a 5-layer stack of WSe2 in AbA CaC AcA CaC AbA stacking, sites lettered from the bottom, anions in capitals; rev-vdW-DF2 with spin-orbit coupling (remark: not checked against measurements); conduction band minimum at 0.56 of the way along Γ–K relative to the top vacuum level: -4.145 eV; CBM weight on layer 1 from the bottom: 9 %; CBM weight on layer 2 from the bottom: 30 %; CBM weight on layer 3 from the bottom: 22 %; CBM weight on layer 4 from the bottom: 30 %; CBM weight on layer 5 from the bottom: 9 %
gas-phase reaction Mo(vtms)(CO)5 → Mo(CO)5 + SiMe3(vinyl), vtms: vinyltrimethylsilane; ωB97M(2)//PBE0-D3(BJ) (remark: this method missed its lab check); bond dissociation enthalpy at 298 K: 136.3 kJ/mol
wurtzite Al0.83Sc0.17N with Ga on 16.7% of the cation sites, stress-free, one quasi-random Al32Sc8Ga8N48 cell; r²SCAN+rVV10 (remark: this method missed its lab check); electronic dielectric constant in the basal plane: 4.78; high-frequency dielectric constant parallel to the c axis: 4.98
intact In–O bond near the amorphous HfO2/amorphous In3GaZn2O8 interface, 2.3 Å into the amorphous In3GaZn2O8 from interface 1, total charge 0, reaction: among the atoms of In-O + HF, a step that breaks O-H and forms O-H; r²SCAN (remark: one path at one site in one model; not checked against measurements); energy of the final state relative to the initial state: 0.40 eV